According to r2SCAN, FrRhF₆ in R3̄ has a magnetic moment of 0.25 μB per atom.
According to PBEsol, a (110) surface slab of NbMnCoGa (film thickness ~10 Å) has a magnetic moment of 0.36 μB per atom.
At the PBEsol level, the (110) facet of Mn₄FePtNi₄ in P4mm (4.1 Å thin film) shows a magnetic moment of 2.12 μB per atom.
At the PBEsol level, full-Heusler TiMn₂Al shows a magnetic moment of 0.73 μB per atom.
At the HSE06 level, the (110) facet of Hf₂MnRh in Fm3̄m (6.7 Å thin film) shows a magnetic moment of 0.46 μB per atom.
At the r2SCAN level, the (112̄0) facet of RbGeVCl₆ in P312 (9.8 Å thin film) (remark: doubtful: the cell isn't fully relaxed) shows a magnetic moment of 0.22 μB per atom.
At the HSE06 level, Fe₂Co in I4/mmm shows a magnetic moment of 2.57 μB per atom.
In the lab, Fe3PtN (Pm-3m) shows a saturation moment per atom of 1.55 μB. According to LDA, Fe3PtN in Pm-3m has a magnetic moment of 1.61 μB per atom.
At the MS0 level, Mn2Ga2Se5 in P-3m1 (remark: not the ground state) shows a magnetic moment of 1.11 μB per atom.
According to r2SCAN, the (100) facet of BaYb₂NiO₅ in Immm (5.5 Å thin film) (remark: doubtful: the cell isn't fully relaxed) has a magnetic moment of 0.44 μB per atom.
According to HSE06, an atomically thin sheet of NbCr₂Se₆ in C2/m (1 monolayer) has a magnetic moment of 0.62 μB per atom.
At the r2SCAN level, HfNi₈ in I4/mmm shows a magnetic moment of 0.36 μB per atom.
At the PBEsol+SOC level, Fe13CoIr2 in P4/mmm shows a magnetic moment of 2.26 μB per atom.
According to r2SCAN+SOC, RbTlLiMnH₆ in P3m1 has a magnetic moment of 0.20 μB per atom.
According to r2SCAN, the (110) facet of LaUAs₂ in P4/mmm (5.9 Å thin film) has a magnetic moment of 0.74 μB per atom.
At the r2SCAN level, the (101̄1) facet of Eu₂O₂S in P3̄m1 (8.9 Å thin film) shows a magnetic moment of 2.40 μB per atom.
At the PBEsol level, the (111) facet of CrIr₃ in Pm3̄m (8.7 Å thin film) shows a magnetic moment of 0.23 μB per atom.
According to PBEsol, the (100) facet of YMnSiN in P4/nmm (5.4 Å thin film) has a magnetic moment of 0.50 μB per atom.
At the r2SCAN level, the (110) surface of Co2PdNi2 in I4/mmm (7.2 Å film) shows a magnetic moment of 1.18 μB per atom.
According to HSEsol, Fe6PtPdNi2 in P4mm has a magnetic moment of 2.12 μB per atom.
At the PBEsol level, the (112̄0) facet of MoZnInF₆ in P312 (8.2 Å thin film) shows a magnetic moment of 0.33 μB per atom.
At the PBEsol level, the (100) facet of UVC₂ in Pnma (8.3 Å thin film) shows a magnetic moment of 0.23 μB per atom.
According to PBEsol, the (110) facet of Fe₃PtNi₂ in P4/mmm (7.3 Å thin film) has a magnetic moment of 1.67 μB per atom.
According to r2SCAN, a (100) surface slab of Fe₂Co₃Ni₂ (thickness t ≈ 8 Å (ordered-cell indices), Cu substitution at the outermost Fe sites) has a magnetic moment of 1.42 μB per atom.